{"formula": "In4B2As3P3", "sg": "P1", "xc": "DFT-r2SCAN", "remark": "doubtful: it includes the strain energy of another functional's geometry", "energy of mixing from In2BAs3 and In2BP3 in the Imm2 structure [meV/atom]": -19.96}
{"formula": "In4B2As5P", "sg": "P1", "xc": "DFT-PBEsol", "energy of mixing from In2BAs3 and In2BP3 in the Imm2 structure [meV/atom]": -5.241}